Calculated properties

Calculations on InGaAlP$_{3}$ (P3m1) (ε$_{biax}$ = +2% in the (0001) plane, all other strains zero) with GFN1-xTB (tight binding) yield an elastic strain energy of 8.848 meV/atom and a ⟨σ$_{∥}$⟩ (tension positive) of 2.960 GPa.